DFT results

Compound & System & Functional & Remark & Reaction energy with the products still adsorbed, referenced to the separated reactants [eV] \\
\hline
Ru(0001) (clean surface) & reaction Al(iBu)3 → C12H26Al* + H* (by C-H scission; Al(iBu)3 = triisobutylaluminium) at a full inhibitor layer of butanethiol (bound by BuSH → C4H9S* + ½ H2; 5.7 per nm²), less one molecule per cell,, 1.57 nm² supercell & rev-vdW-DF2//r2SCAN+rVV10 & not checked against measurements & 0.16 \\
amorphous HfO$_2$ with 6.7×10¹⁴ OH/cm² & reaction SiMe2(C2H4CF3)(NMe2) → SiMe2(C2H4CF3)* + NMe2* (SiMe2(C2H4CF3)(NMe2) = (dimethylamino)dimethyl(3,3,3-trifluoropropyl)silane), 1.19 nm² supercell & ωB97M-V//r2SCAN+rVV10 & not checked against measurements; one patch of a glass that a learned potential made; other bonds change too & -0.79 \\
α-cristobalite SiO2(101) with 4.9 Cl per nm² & reaction MoOCl4 → MoOCl4* (with its Mo=O added across a bond of the surface's Si, which opens), 1.63 nm² cell & optB88-vdW//r2SCAN+rVV10 & not checked against measurements & 1.37 \\
bare W(110) & reaction SiH3(NiPr2) → SiH3* + NiPr2* (SiH3(NiPr2) = (diisopropylamino)silane) at a full inhibitor layer of aniline (bound by aniline → C6H6N* + ½ H2; 2.7 per nm²), 1.48 nm² cell & rev-vdW-DF2//r2SCAN+rVV10 & not checked against measurements; other bonds change too; the inhibitors move aside, over an unknown barrier & 0.74 \\